Simulation summary

With r2SCAN, of the electrons alone, at long wavelengths, we obtain for CaSr3N2Cl2 (Cm, No. 8) a birefringence of 0.090 and a refractive index (RI) of 2.071.

With r²SCAN, we obtain for Ti4N3 (R-3m, No. 166) an rms electron velocity at the Fermi level of 3.27 10⁵ m/s, an ωp (E ∥ a) of 3.29 eV, an intraband plasma frequency for b-axis polarisation of 3.29 eV and a c-axis plasma energy ħω_p of 3.96 eV.

With r²SCAN, we obtain for Li2Ni3Zn4 (P-3m1) a modulus of elasticity in shear of 42 GPa and a Young modulus of 113 GPa.

Calculations on TaMg2N3 (Cmc21, No. 36) with r2SCAN, of the electrons alone, at long wavelengths yield a birefringence of 0.083 and a refractive index (RI) of 2.211.

Calculations on AgPm2 (P4/mmm, No. 123) with r²SCAN yield a ρ of 7.67 g/cm3, a formation energy with respect to competing phases of 14 meV/atom and a D(EF) of 1.02 per eV per atom.

With r²SCAN, we obtain for Ag2B2SeS3 (C2, No. 5) a lattice thermal conductivity along the a axis at 300 K from the Boltzmann transport equation with r2SCAN of 1.34 W/m-K, a κph(300 K) parallel to b from the Peierls–Boltzmann equation at the r²SCAN level of 1.54 W/m-K, a r2SCAN BTE lattice thermal conductivity along c at 300 K of 1.52 W/m-K, a phonon mean free path at which the normalized cumulative κL reaches 0.5 (BTE with r2SCAN, T = 300 K) of 4.5 nm, a r2SCAN-BTE orientationally averaged lattice thermal conductivity at 300 K in the isotopically pure limit of 1.49 W/m-K and a relative weight of four-phonon processes in the scattering of heat-conducting phonons at 300 K (r2SCAN Boltzmann transport) of 24.9 %.

Calculations on CaNb2O4 (Pbcm) with r²SCAN yield a max. principal κL (300 K, BTE, r2SCAN) of 34.40 W/m-K.

With Boltzmann equation in r2SCAN, we obtain for ZnAlON (P3m1) (temperature: 300) a lattice thermal conductivity (κxx + κyy + κzz)/3 at 300 K in r2SCAN of 58.1 W/m-K, a lattice thermal conductivity along the least conductive direction at 300 K (BTE, r2SCAN) of 45.79 W/m-K, a κL,max/κL,min at 300 K (r2SCAN, BTE) of 1.40, a mean relative phonon linewidth at 300 K (BTE, r2SCAN) of 0.55 % and a r2SCAN BTE coherent share of κ_lat at 300 K of 0.11 %.

With strained cells' levels (r2SCAN, without spin-orbit coupling), we obtain for BeCu2SiTe4 (I-4, No. 82) (temperature: 300, bands: hse06, carriers: holes, doping: 19) a hole deformation potential of 1.8 eV.

Calculations on PtSrGe2 (Immm, No. 71) with r²SCAN yield a net spin moment of 0.00 Bohr magnetons per atom.

With r²SCAN, we obtain for RhLa3Se2 (Immm, No. 71) a modulus of elasticity in shear of 28 GPa and a Young modulus of 74 GPa.

Calculations on GaEr3S6 (Cmc21, No. 36) with r²SCAN (remark: 4f moments left out) yield a net spin moment of 0.00 Bohr magnetons per atom.

With PBE0, we obtain for Sc2O3 (R-3c) a theoretical energy gap of 6.80 eV. In the lab, Sc2O3 (Ia-3) shows a band gap of 5.7 eV.

With r2SCAN+rVV10, we obtain for the (110) surface of Na3Cd2In9 (Immm) a vacuum work function of 3.43 eV.

With r²SCAN, we obtain for Ga2Pd2Ca3 (Pbcm, No. 57) an average volume per atom of 22.6 Å3/atom.

Calculations on the (11-23) surface of ZnGaAsS (R3m) with r2SCAN+rVV10 (remark: may be polar) yield a surface energy per unit area of 0.93 J m-2.

Calculations on In5La3O12 (Ia-3d, No. 230) with r2SCAN0 yield a net spin moment of 0.00 Bohr magnetons per atom.

With r²SCAN, we obtain for InRuSc2 (Fm-3m, No. 225) an rms electron velocity at the Fermi level of 5.27 10⁵ m/s, an ωp (E ∥ a) of 4.50 eV, an intraband plasma frequency for b-axis polarisation of 4.50 eV and a c-axis plasma energy ħω_p of 4.50 eV.

Calculations on Sc2SeS2 (Immm) with r2SCAN+rVV10 yield a max. principal κL (300 K, BTE, r2SCAN) of 13.39 W/m-K.

Calculations on AlCd2CuTe4 (I-42m, No. 121) with strained cells' stresses (r2SCAN+rVV10) yield a P-wave modulus (AMSET input) of 74 GPa.

With r2SCAN, from the optical spectrum, we obtain for Hf8C3N2 (R-3m, No. 166) a plasma frequency ωp of the free electrons of 3.04 eV.

Calculations on Ag2SiP2 (I-42d, No. 122) (element: Ag) with r2SCAN, harmonic yield a lowest zone-centre optical mode frequency calculated with r2SCAN (negative if imaginary) of 41 cm^-1, a highest q = 0 phonon frequency from the analytic part of the r2SCAN dynamical matrix of 509 cm^-1, a r2SCAN frequency of the softest cell-doubling mode (imaginary shown as negative) of 31 cm^-1, a largest imaginary phonon frequency (r2SCAN, given as negative, 0 if none) of 0 cm^-1, a highest r2SCAN phonon frequency of 527 cm^-1 and an average phonon frequency (r2SCAN) of 220 cm^-1.

With r2SCAN+rVV10, we obtain for K2SeS2 (221) (Cmc21, No. 36) a surface energy per unit area of 0.35 J m-2.

Calculations on K2SiAs2 (Ibam, No. 72) with HSE06 yield a theoretical energy gap of 1.72 eV.